- amorphous InGaZnO4, Ga atom (bonded to 4 O at 1.80 to 1.89 Å), defect-free, quenched sample 6: r²SCAN with semicore states (remark: such values missed their lab check; a learned potential made the glass) quadrupole coupling C_Q of ⁷¹Ga -20.0 MHz
- a-GaZnO (Ga:Zn = 2:1), Ga atom (neighbours O at 1.81, 1.86, 1.91 and 1.92 Å; nearest metal Ga at 2.78 Å; 2.18 Å from the defect) at an O vacancy (charge +2; the missing O was bonded to 3 Ga; nearest metals Ga at 2.2 Å, Ga at 2.2 Å, Ga at 2.8 Å, Ga at 3.3 Å and Zn at 3.4 Å): HSE06 on r²SCAN geometries (remark: such values missed their lab check; a learned potential made the glass; includes a lasting rearrangement of the glass) quadrupole coupling C_Q of ⁷¹Ga 39.9 MHz, field-gradient asymmetry η 0.47
- amorphous Ga2O3 (a-Ga2O3), Ga atom (bonded to 5 O; 3.44 Å from the defect) at an O vacancy holding two H (charge 0; as two H on metals; the missing O was bonded to 3 Ga; nearest metals Ga at 1.8 Å, Ga at 1.8 Å, Ga at 2.5 Å, Ga at 3.1 Å and Ga at 3.5 Å): HSE06 on r²SCAN geometries (remark: such values missed their lab check; a learned potential made the glass) quadrupole coupling C_Q of ⁷¹Ga 14.2 MHz
- amorphous oxide with a metal composition of In:Ga:Zn = 4:2:3, Ga atom (bonded to 5 O at 1.90 to 2.01 Å), defect-free, melt-quenched sample 1: HSE06 on r²SCAN geometries (remark: such values missed their lab check; a learned potential made the glass) quadrupole coupling C_Q of ⁷¹Ga 22.2 MHz